| Formula | Case | Method | Remark | Result |
|---|---|---|---|---|
| hydroxylated monoclinic HfO₂ (1̄11) slab, 2.3 terminal OH and 2.3 bridging OH per nm², 1.5 OH per nm² replaced by Br | 1.31 nm² supercell | r2SCAN+rVV10 | - | avg. Bader partial charge, added Br on 1 Hf -0.71 e; mean Br-Hf bond length for added Br bonded to 1 Hf 2.759 Å |
| gaseous GaCl(NH2) | name: amidochlorogallium | PBE0-D3(BJ)//ωB97X-D3(BJ) | not checked against measurements | IP_vert 8.76 eV; adiabatic ionization energy 7.47 eV; EA (vertical) 1.62 eV; adiabatic electron affinity (AEA) 2.19 eV; vertical photodetachment energy of the anion 2.76 eV |